{"formula": "Ru(0001)", "xc": "the study of adsorption in BEEF-vdW (on RPBE's structures)", "BEEF-vdW error estimate for E_ads(H) [eV]": 0.08, "BEEF-vdW error estimate for E_ads(S) [eV]": 0.21, "BEEF-vdW ensemble uncertainty in the adsorption energy difference between H and S [eV]": 0.17}
{"formula": "OScZr3(100)", "sg": "Pm-3m", "xc": "the study of adsorption in BEEF-vdW (on RPBE's structures)", "BEEF-vdW error estimate for E_ads(H) [eV]": 0.11}
{"formula": "AlFe3Mn4(001)", "sg": "Immm", "xc": "the study of adsorption in BEEF-vdW (on RPBE's structures)", "BEEF-vdW error estimate for E_ads(H) [eV]": 0.07, "BEEF-vdW error estimate for E_ads(S) [eV]": 0.16, "BEEF-vdW ensemble uncertainty in the adsorption energy difference between H and S [eV]": 0.15}
{"formula": "Mo2Co3Si", "sg": "P63/mmc", "case": "(0001) surface", "xc": "the study of adsorption in BEEF-vdW (on RPBE's structures)", "BEEF-vdW error estimate for E_ads(H) [eV]": 0.09, "BEEF-vdW error estimate for E_ads(Cl) [eV]": 0.16, "BEEF-vdW ensemble uncertainty in the adsorption energy difference between H and Cl [eV]": 0.17}